DFT results

Compound; Case; Theory; Result
solid Ca(C2H12B2N)2(dme) (C2H12B2N has SMILES [BH3-][N+]([BH3-])(C)C); molecular crystal, space group P-1, 4 formula units per primitive cell; rev-vdW-DF2; "⟨Ca–O⟩ 2.399 Å; ⟨Ca–B⟩ 2.762 Å; min. intermol. B-H dist. 2.69 Å; minimum intermolecular H–H distance 2.11 Å; min. intermol. O-H dist. 2.47 Å"
solid Ca(C14H23)2(thf) (C14H23 has SMILES CC(C)c1cc(C(C)C)c(C(C)C)[cH-]1); molecular crystal, space group C2/c, 2 formula units per primitive cell, hypothetical packing copied from the Sr analogue; rev-vdW-DF2; "⟨Ca–O⟩ 2.444 Å; ⟨Ca–C⟩ 2.697 Å; minimum intermolecular H–H distance 2.08 Å; min. intermol. C-H dist. 2.91 Å; minimum intermolecular C–C distance 3.68 Å"